When a sheet of Ga6Te2Se3S is calculated with HSE06 (remark: doubtful: it includes the strain energy of another functional's geometry), the energy of mixing from Ga3TeSe2 and Ga3TeS2 as such sheets is 0.918 meV/atom.